Calculated properties

- amorphous In-Ga-O with In:Ga = 3:1, O atom (bonded to 4 In; 3.00 Å from the defect) at an O vacancy (charge 0; the missing O was bonded to 4 In; nearest metals In at 1.7 Å, In at 2.3 Å, In at 2.6 Å, In at 2.7 Å and Ga at 2.9 Å): HSE06 on r2SCAN geometries (remark: such values missed their lab check; a learned potential made the glass; it may ionize in a larger cell) ¹⁷O quadrupolar coupling constant C_Q 3.11 MHz
- amorphous Ga-Zn oxide (Ga:Zn = 1:1), O atom (bonded to 1 Ga and 3 Zn; 3.98 Å from the defect) at interstitial H (charge -1; as a hydroxyl; nearest metals Zn at 2.5 Å, Zn at 2.6 Å, Zn at 3.0 Å, Ga at 3.0 Å and Zn at 3.2 Å): LAK on r2SCAN geometries (remark: such values missed their lab check; a learned potential made the glass; metals trap two of the electrons) ¹⁷O quadrupolar coupling constant C_Q 2.21 MHz
- amorphous In-Ga-Zn oxide (In:Ga:Zn = 3:2:1), O atom (bonded to 3 In and 1 Ga; 2.74 Å from the defect) at an O vacancy (charge 0; the missing O was bonded to 2 In and 1 Ga; nearest metals In at 1.7 Å, In at 1.9 Å, Ga at 2.6 Å, Ga at 3.1 Å and Ga at 3.4 Å): HSE06 on r2SCAN geometries (remark: such values missed their lab check; a learned potential made the glass) ¹⁷O quadrupolar coupling constant C_Q -1.37 MHz
- amorphous Ga-Zn oxide (Ga:Zn = 1:2), O atom (bonded to 2 Ga and 1 Zn; 3.61 Å from the defect) (the lower in coupling of 2 such) at an O vacancy (charge +2; the missing O was bonded to 4 Zn; nearest metals Zn at 2.2 Å, Zn at 2.6 Å, Zn at 2.8 Å, Ga at 3.1 Å and Zn at 3.3 Å): r2SCAN (remark: such values missed their lab check; a learned potential made the glass; includes a lasting rearrangement of the glass; the sign means little, as η is near 1) ¹⁷O quadrupolar coupling constant C_Q -4.03 MHz, EFG asymmetry parameter η 0.90
- amorphous In-Zn oxide (In:Zn = 5:1), O atom (bonded to 3 In and 1 Zn; 3.48 Å from the defect) at interstitial H (charge -1; as a hydroxyl; nearest metals Zn at 2.4 Å, Zn at 2.4 Å, Zn at 2.5 Å, In at 2.5 Å and In at 3.1 Å): HSE06 on r2SCAN geometries (remark: such values missed their lab check; a learned potential made the glass; metals trap two of the electrons, and in HSE06 such forms are almost never as stable as charge +1; includes a lasting rearrangement of the glass) ¹⁷O quadrupolar coupling constant C_Q 2.51 MHz
- amorphous In-Zn-O with In:Zn = 1:2, O atom (bonded to 2 In and 2 Zn; 3.46 Å from the defect) at an O vacancy (charge +2; the missing O was bonded to 2 In and 2 Zn; nearest metals Zn at 1.7 Å, In at 2.2 Å, In at 2.3 Å, Zn at 2.9 Å and Zn at 3.2 Å): r2SCAN (remark: such values missed their lab check; a learned potential made the glass) ¹⁷O quadrupolar coupling constant C_Q -2.78 MHz, EFG asymmetry parameter η 0.21
- amorphous In-Ga-O with In:Ga = 2:1, O atom (bonded to 3 In and 1 Ga at 2.00 to 2.22 Å), pristine structure from quench run 5: HSE06 on r2SCAN geometries (remark: such values missed their lab check; a learned potential made the glass) ¹⁷O quadrupolar coupling constant C_Q -2.13 MHz
- a-In–Ga–Zn–O with cation ratio In:Ga:Zn = 2:1:2, O atom (bonded to 1 In and 2 Ga; 1.97 Å from the defect) at interstitial H (charge +1; as a hydroxyl; nearest metals Zn at 2.5 Å, Zn at 2.5 Å, Ga at 2.5 Å, In at 2.7 Å and In at 3.2 Å): r2SCAN (remark: such values missed their lab check; a learned potential made the glass) ¹⁷O quadrupolar coupling constant C_Q 3.57 MHz, EFG asymmetry parameter η 0.68
- amorphous In-Zn-O with In:Zn = 1:1, O atom (bonded to 2 In and 2 Zn; 3.26 Å from the defect) at an O vacancy (charge +2; the missing O was bonded to 2 In and 2 Zn; nearest metals Zn at 2.1 Å, Zn at 2.2 Å, In at 2.3 Å, In at 2.8 Å and In at 3.3 Å): HSE06 on r2SCAN geometries (remark: such values missed their lab check; a learned potential made the glass) ¹⁷O quadrupolar coupling constant C_Q -3.02 MHz
- a-In–Ga–Zn–O with cation ratio In:Ga:Zn = 1:3:6, O atom (bonded to 2 In and 1 Ga; 3.10 Å from the defect) at an O vacancy holding two H (charge +2; as one H on metal and a hydroxyl; the missing O was bonded to 2 Ga and 1 Zn; nearest metals Ga at 1.8 Å, Ga at 1.9 Å, Zn at 2.6 Å, Zn at 3.2 Å and Ga at 3.4 Å): r2SCAN (remark: such values missed their lab check; a learned potential made the glass) ¹⁷O quadrupolar coupling constant C_Q 3.90 MHz, EFG asymmetry parameter η 0.28
- amorphous In-Ga-O with In:Ga = 1:5, O atom (bonded to 1 In and 2 Ga; 2.70 Å from the defect) at interstitial H (charge +1; as a hydroxyl; nearest metals Ga at 2.4 Å, Ga at 2.5 Å, Ga at 2.7 Å, Ga at 2.7 Å and In at 3.5 Å): r2SCAN (remark: such values missed their lab check; a learned potential made the glass; includes a lasting rearrangement of the glass) ¹⁷O quadrupolar coupling constant C_Q 5.00 MHz, EFG asymmetry parameter η 0.40
- a-In–Ga–Zn–O with cation ratio In:Ga:Zn = 2:1:1, O atom (neighbours Ga at 1.93 Å (which has 4 O), Zn at 1.95 Å (4 O), In at 2.14 Å (6 O); 2.53 Å from the defect) at an O vacancy holding one H (charge -1; as H on metal; the missing O was bonded to 1 In, 1 Ga and 1 Zn; nearest metals Zn at 1.5 Å, Ga at 1.8 Å, In at 2.0 Å, Ga at 2.7 Å and Zn at 3.5 Å): LAK on r2SCAN geometries (remark: such values missed their lab check; a learned potential made the glass; the structure isn't a minimum in HSE06; it may ionize in a larger cell; metals trap two of the electrons, and in HSE06 such forms are almost never as stable as charge +1) ¹⁷O quadrupolar coupling constant C_Q 4.03 MHz, EFG asymmetry parameter η 0.37
- a-In–Ga–Zn–O with cation ratio In:Ga:Zn = 2:3:1, O atom (bonded to 1 Ga and 2 Zn; 2.59 Å from the defect) at an O vacancy holding one H (charge -1; as H on metal; the missing O was bonded to 1 In and 2 Ga; nearest metals Ga at 1.7 Å, In at 1.8 Å, Ga at 2.1 Å, Ga at 3.0 Å and Ga at 3.5 Å): HSE06 on r2SCAN geometries (remark: such values missed their lab check; a learned potential made the glass; the structure isn't a minimum in HSE06; metals trap two of the electrons, and in HSE06 such forms are almost never as stable as charge +1; includes a lasting rearrangement of the glass) ¹⁷O quadrupolar coupling constant C_Q 4.43 MHz
- a-In–Ga–Zn–O with cation ratio In:Ga:Zn = 1:4:1, O atom (neighbours Ga at 1.87 Å (which has 4 O), Ga at 1.94 Å (4 O), Ga at 2.07 Å (5 O), In at 2.43 Å (6 O); 3.42 Å from the defect) at an O vacancy holding one H (charge +1; as H on metal; the missing O was bonded to 1 In, 1 Ga and 2 Zn; nearest metals Zn at 1.9 Å, Zn at 1.9 Å, In at 2.2 Å, Ga at 2.5 Å and Ga at 3.6 Å): HSE06 on r2SCAN geometries (remark: such values missed their lab check; a learned potential made the glass) ¹⁷O quadrupolar coupling constant C_Q 2.48 MHz, EFG asymmetry parameter η 0.76
- amorphous Ga-Zn oxide (Ga:Zn = 5:1), O atom (bonded to 3 Ga; 3.17 Å from the defect) at interstitial H (charge -1; as H on metal; nearest metals Ga at 1.7 Å, Zn at 1.7 Å, Ga at 3.0 Å, Ga at 3.1 Å and Ga at 3.2 Å): HSE06 on r2SCAN geometries (remark: such values missed their lab check; a learned potential made the glass; usually not the lowest form at this charge; includes a lasting rearrangement of the glass) ¹⁷O quadrupolar coupling constant C_Q 5.10 MHz
- amorphous In-Ga-O with In:Ga = 1:1, O atom (bonded to 3 In and 1 Ga; 2.80 Å from the defect) at an O vacancy (charge 0; the missing O was bonded to 2 In and 2 Ga; nearest metals Ga at 1.3 Å, In at 1.9 Å, In at 2.2 Å, Ga at 2.6 Å and Ga at 3.6 Å): HSE06 on r2SCAN geometries (remark: such values missed their lab check; a learned potential made the glass; the sign means little, as η is near 1) ¹⁷O quadrupolar coupling constant C_Q 2.00 MHz
- amorphous In-Ga-Zn oxide (In:Ga:Zn = 2:1:3), O atom (bonded to 2 Ga and 2 Zn; 2.83 Å from the defect) at an O vacancy (charge 0; the missing O was bonded to 1 In, 1 Ga and 1 Zn; nearest metals Ga at 1.7 Å, Zn at 1.7 Å, In at 2.2 Å, In at 3.0 Å and Zn at 3.3 Å): HSE06 on r2SCAN geometries (remark: such values missed their lab check; a learned potential made the glass) ¹⁷O quadrupolar coupling constant C_Q 1.70 MHz
- amorphous Ga-Zn-O with Ga:Zn = 1:5, O atom (bonded to 1 Ga and 2 Zn; 2.98 Å from the defect) (the lower in coupling of 2 such) at interstitial H (charge -1; as H on metal; nearest metals Zn at 1.7 Å, Zn at 1.8 Å, Zn at 2.8 Å, Zn at 3.3 Å and Zn at 3.4 Å): r2SCAN (remark: such values missed their lab check; a learned potential made the glass; usually not the lowest form at this charge) ¹⁷O quadrupolar coupling constant C_Q 4.51 MHz, EFG asymmetry parameter η 0.84
- amorphous Ga-Zn oxide (Ga:Zn = 2:1), O atom (bonded to 3 Ga; to 4 Ga without the defect; 3.52 Å from the defect) at an O vacancy (charge +2; the missing O was bonded to 2 Ga and 1 Zn; nearest metals Zn at 1.7 Å, Ga at 2.2 Å, Ga at 2.6 Å, Ga at 3.1 Å and Zn at 3.1 Å): LAK on r2SCAN geometries (remark: such values missed their lab check; a learned potential made the glass; includes a lasting rearrangement of the glass) ¹⁷O quadrupolar coupling constant C_Q 5.68 MHz
- amorphous In-Ga-Zn oxide (In:Ga:Zn = 4:2:3), O atom (bonded to 2 In and 1 Zn; 2.08 Å from the defect) at interstitial H (charge +1; as a hydroxyl; nearest metals In at 2.6 Å, In at 2.7 Å, In at 2.8 Å, In at 2.9 Å and Ga at 3.1 Å): HSE06 on r2SCAN geometries (remark: such values missed their lab check; a learned potential made the glass) ¹⁷O quadrupolar coupling constant C_Q 4.62 MHz
- a-In–Ga–Zn–O with cation ratio In:Ga:Zn = 1:1:2, O atom (bonded to 1 In, 1 Ga and 2 Zn at 1.86 to 2.32 Å), pristine structure from quench run 7: HSE06 on r2SCAN geometries (remark: such values missed their lab check; a learned potential made the glass) ¹⁷O quadrupolar coupling constant C_Q -2.25 MHz
- a-In–Ga–Zn–O with cation ratio In:Ga:Zn = 10:1:1, O atom (bonded to 3 In at 2.04 to 2.12 Å), pristine structure from quench run 6: r2SCAN (remark: such values missed their lab check; a learned potential made the glass) ¹⁷O quadrupolar coupling constant C_Q 5.48 MHz, EFG asymmetry parameter η 0.22
- low-density amorphous InGaZnO<sub>4</sub> (5.24 g/cm³), O atom (bonded to 1 In, 1 Ga and 2 Zn; 3.93 Å from the defect) at interstitial H (charge +1; as a hydroxyl; nearest metals Zn at 2.5 Å, Zn at 2.6 Å, Ga at 3.3 Å, Zn at 3.4 Å and In at 3.4 Å): HSE06 on r2SCAN geometries (remark: such values missed their lab check; a learned potential made the glass; includes a lasting rearrangement of the glass; the sign means little, as η is near 1) ¹⁷O quadrupolar coupling constant C_Q -3.30 MHz
- amorphous In-Zn-O with In:Zn = 2:1, O atom (bonded to 2 In and 2 Zn at 1.98 to 2.19 Å), pristine structure from quench run 8: HSE06 on r2SCAN geometries (remark: such values missed their lab check; a learned potential made the glass) ¹⁷O quadrupolar coupling constant C_Q -2.43 MHz